Calculated properties

[r2SCAN ΔSCF on r2SCAN+rVV10 geometries] Ag(111) (clean surface), surface Ag atom (bonded to H and 9 Ag; level with the adsorbate-free surface's top heavy atom; one of 4 alike) beside the adsorbed product of the step H2 → H* + H* (H2 dissociates at a bond to H), coverage 0.87 × 10¹⁴ cm⁻² (remark: the product may have lower forms): Ag 3d5/2 core-level binding energy (CLBE, Fermi-level reference, aligned to one measured peak) = 368.25 eV, binding energy offset of the silver 3d5/2 photoemission peak from the substrate's own peak = -0.06 eV, initial-state Ag 3d5/2 chemical shift referenced to the substrate signal = -0.09 eV, Ag 3d5/2 core-level shift from the substrate line (final-state part only) = 0.03 eV
[r2SCAN molecular dynamics] clean (100) surface of TiN, one impact of a neutral 25 eV Cl atom, normal incidence, on a line 1.08 Å from N at the top and 1.12 Å from Ti 0.2 Å below the top, slab at 0 K, depth measured down from the highest host atom, negative above it (remark: the total energy wasn't well conserved; one trajectory, not a mean): net potential-energy increase ΔE_p after 224.3 fs = 11.97 eV, net potential-energy increase ΔE_p after 350.3 fs = 6.88 eV
[r2SCAN+rVV10] α-cristobalite SiO2(101) with 4.9 single silanols per nm², band of the O-H stretch of weakly hydrogen-bonded OH bonded to Si (the lower in wavenumber of 2 such; one mode per cell) at the reacting site after the step O-MoOCl3* + H → O-MoOCl2* + HCl (earlier: MoOCl4 binds at O-H and loses Cl as HCl), 1.6 nm² cell (remark: the product may have lower forms): average length of the stretching bonds = 0.967 angstrom, k_∥ (Cartesian, interatomic, along the bond) = 46.9 eV/Å², H···Cl hydrogen-bond length = 2.40 angstrom
[r2SCAN+rVV10 on r2SCAN geometries] Al atom dissolved interstitially in amorphous GeS2, charge state +1, E_F at midgap, averaged over the lowest-energy site of each cell (remark: not checked against measurements; a learned potential made the glass; the guest binds to a flaw of the glass in some cells): E_sol vs. bulk Al = -2.40 eV, insertion energy relative to an isolated Al atom = -6.13 eV
[r2SCAN] amorphous Ga-Zn oxide (Ga:Zn = 1:1), O atom (bonded to 2 Ga and 1 Zn; to 3 Ga without the defect; 1.63 Å from the defect) at an O vacancy (charge +2; the missing O was bonded to 2 Ga and 1 Zn; nearest metals Ga at 2.0 Å, Ga at 2.1 Å, Zn at 2.1 Å, Ga at 2.2 Å and Ga at 3.2 Å) (remark: not checked against measurements; a learned potential made the glass; includes a lasting rearrangement of the glass; without the cell's charged background, about 0.2 eV higher per unit of positive charge; with the core hole its sign may differ): initial-state O 1s core-level binding energy shift relative to the O average in the defect-free film = -0.25 eV, O 1s BE shift (initial state only, same atom, defective minus pristine) = -0.63 eV
[HSE06] O_i near the SiO2/Al0.25Ga0.75N interfaces (polar faces of Al0.25Ga0.75N), 5.1 Å into the Al0.25Ga0.75N from interface 2, the N face, (000-1), of Al0.25Ga0.75N against SiO2, bonded to 2 Al + 2 Ga at charge +2, bonded to 3 Al at charge -2 (remark: one site in one model; includes a wider rearrangement of the stack; the defect moves or rebonds away from this site; this method missed its lab check): (+2/+1) charge transition level above the VBM of Al0.25Ga0.75N = 1.14 eV, E_C − E_t (+2/+1, Al0.25Ga0.75N) = 2.57 eV, +2/+1 CTL referenced to the VBM of amorphous SiO2 = 2.09 eV, trap depth below the conduction band of amorphous SiO2, +2/+1 transition = 5.38 eV, (+1/0) charge transition level above the VBM of Al0.25Ga0.75N = 1.60 eV, E_C − E_t (+1/0, Al0.25Ga0.75N) = 2.12 eV
[r2SCAN+rVV10//rev-vdW-DF2] reaction Mo((CH3)3CN)2(N(CH3)2)2* → Mo(CH3C(CH2)(CH3)N)((CH3)3CN)(N(CH3)2)2* + H* on Si-terminated tetragonal MoSi2(112) precovered with 2.4 N(CH3)2 per nm², surface cell area 1.65 nm² (remark: the same calculation in rev-vdW-DF2 missed its lab check on clean surfaces' barriers; the layer rearranges into a higher form than its reference, and a lower one may exist; the clean surface was searched harder than the layer; it binds differently on the clean surface): transition-state energy relative to that on the clean surface, both referenced to the gas phase = 0.75 eV
[PBEsol on HSE06 geometries] AlN, Pd_{Al}, charge +1, spin 1, about C3v symmetry, nucleus: Al with 4 N at 1.88 to 1.98 Å, 4.82 Å from the atom with the most spin (remark: the isotropic part lacks core polarization): a_iso(²⁷Al) = -0.14 MHz, ²⁷Al dipolar hyperfine coupling b (A_∥ = a_iso + 2b) = 0.12 MHz